Crystal & System & Method & Remark & Size of its energy difference between the two domains [eV] \\
\hline
La_Zr–V_O pair at the 180° (010) DW in polar o-phase ZrO$_2$ (Pca2_1) & Pbca-type wall reversing the tetragonal pattern but keeping polar-layer registry, q = +1 complex involving a 3-coordinate O site, at (0, 0, 0) and (-0.25, -0.25, 0.25) in the paraelectric parent cell, one per 54 Å² of wall & LDA on r2SCAN+rVV10 geometries & not checked against measurements; uncorrected for its images' field, which can attract the wall; the defect changes its form as the wall passes & 0.000 \\
aluminum substituted on the hafnium site at the 180° domain wall on (100) in ferroelectric Pca2_1 Hf$_{0.5}$Zr$_{0.5}$O$_2$ & with the tetragonal pattern reversed and the polar layers in register, cations ordered in planes that alternate along c, charge -1, defect at (0, 0, 0) of the non-polar parent's cell, one defect per 51 Å² of wall & r2SCAN on r2SCAN+rVV10 geometries & not checked against measurements; uncorrected for its images' field, which can attract the wall & 0.001 \\
aluminum substituted on the hafnium site at the 180° domain wall on (100) in ferroelectric Pca2_1 HfO$_2$ & defect at (0.5, 0, 0.5) of the nonpolar prototype cell, charge state -1, one per 51 Å² of a wall that preserves the tetragonal pattern and polar-layer registry & LDA on r2SCAN+rVV10 geometries & not checked against measurements; uncorrected for its images' field, which can attract the wall & 0.003 \\
La_Hf–V_O pair at the 180° (100) DW in polar o-phase HfO$_2$ (Pca2_1) & DW with no tetragonal-mode reversal or polar-layer shift, charge state +1, complex at (0.5, 0, 0.5) and (0.25, -0.25, 0.75) of the nonpolar parent, 3-coordinate O site, 51 Å² of DW per complex & r2SCAN on r2SCAN+rVV10 geometries & not checked against measurements; the defect's form is only metastable; uncorrected for its images' field, which can attract the wall; the defect changes its form as the wall passes & 0.480 \\